Calculated properties

Crystal, Case, Functional, Remark, "ε(+2/+1) − E_VBM, Si0.5Ge0.5 [eV]"
regular Si-Si bond with added 2 H near the interface of SiO2 on Si0.5Ge0.5(001) strained to Si, "in the Si0.5Ge0.5, 1.6 Å away from interface 1", r²SCAN, one site in one model; one charge is only metastable; the passivant doesn't stay bonded at the defect; the defect moves or rebonds away from this site; its rebonding leaves an atom further out short of a bond; its depth differs with its charge; the same calculation in HSE06 missed its lab check, -0.70